Simulation summary

Compound, Case, Theory, Remark, Result
Ge dangling bond bonded to two Si atoms and one Ge atom near the interface between SiO₂ and fully relaxed Si₀.₇₅Ge₀.₂₅(001), "1.4 Å into the Si0.75Ge0.25 from interface 1, total charge +1, reaction: Ge-H + H on an anion → bare Ge + H2", hybrid DFT (HSE06), one path at one site in one model; the reactants have a lower arrangement; this method missed its lab check, "Ea (forward) 0.13 eV; energy difference between final and initial states, E_f − Ei -0.21 eV"
"terminal O with a dangling bond, attached to one Si, near the interface of SiO₂ on Si(001) in model 3", "5.3 Å into the amorphous SiO2 from interface 1, total charge 0, reaction: O-H → bare O + H on a nearby anion", DFT (r2SCAN), one path at one site in one model; not checked against measurements, "Ea (forward) 2.89 eV; reverse energy barrier 0.45 eV; energy difference between final and initial states, E_f − Ei 2.44 eV"
•Si≡Si_2O defect in the near-interface region of HfO₂/SiO₂ on (001)-oriented Si (structural model 2), "0.5 Å into the Si from interface 1, the upper (001) face of Si against SiO2, total charge -1, reaction: Si-H + H in a bond of the channel → bare Si + H2", HISS, one path at one site in one model; the bonds that change differ from those named; an end point may not be fully relaxed; the reactants have a lower arrangement; the same calculation in HSE06 missed its lab check, Ea (forward) 1.42 eV
"near-interface Ga-O bond (regular, non-defective) in the Al₂SiO₅/GaN(0001) stack", "0.1 Å into the amorphous Al2SiO5 from interface 1, the Ga face, (0001), of GaN against Al2SiO5, total charge 0, reaction: Ga-O + H2 → Ga-H + H-O", HISS, one path at one site in one model; not checked against measurements, Ea (forward) 1.21 eV
an N vacancy near the interface of pseudomorphic Al0.5Ga0.5N on GaN(0001), "1.6 Å into the GaN from interface 1, the Ga face, (0001), of GaN against Al0.5Ga0.5N, total charge +2, reaction: H in the N vacancy → the vacancy + H on a nearby anion", HISS, one path at one site in one model; not checked against measurements, "Ea (forward) 2.61 eV; reverse energy barrier 1.09 eV; energy difference between final and initial states, E_f − Ei 1.52 eV"
V_O near the interface of HfO₂/SiO₂ on Si₀.₅Ge₀.₅(001) pseudomorphically strained to Si, "0.3 Å into the Si0.5Ge0.5 from interface 1, the upper (001) face of Si0.5Ge0.5 against SiO2, total charge 0, reaction: Si-Si + H2O → Si-OH + H-Si", hybrid DFT (HSE06), one path at one site in one model; the molecule starts bonded to another atom; not checked against measurements, "Ea (forward) 3.30 eV; energy difference between final and initial states, E_f − Ei 1.68 eV"
V_O near the HfO₂/GaN(0001) interface, "3.0 Å into the amorphous HfO2 from interface 1, the Ga face, (0001), of GaN against HfO2, total charge +1, reaction: H in the O vacancy → the vacancy + H on a nearby anion", hybrid DFT (HSE06), one path at one site in one model; not checked against measurements, Ea (forward) 2.96 eV
dangling-bond center P2O≡In• near the interface between Al₂O₃ and an In-terminated InP(001) substrate, "0.5 Å into the InP from interface 1, the upper cation-terminated (001) face of InP against Al2O3, total charge 0, reaction: In• + HCl → In-Cl + H", RPBE, "one path at one site in one model; the released atom ends up bonded, not free; a higher saddle may be missing; not checked against measurements", Ea (forward) 0.45 eV